1. CrVO$_{4}$-III: PBEsol energy of formation -2.24 eV/atom
2. Si$_{2}$GeC [P-4m2, no. 115], neutral interstitial H, calculated in a cell of 32 atoms: PBE largest shift of a host atom 1.393 Å
3. scandium tantalum oxide (ScTaO$_{4}$) [I4$_{1}$md, no. 109], (110) surface plane, 7.1 Å slab: MACE-MPA-0 (machine-learned potential) surface energy 0.99 J/m2
4. Heusler Co$_{2}$MnSi(110) slab, 7.9 Å slab: r2SCAN net moment 1.30 μB/atom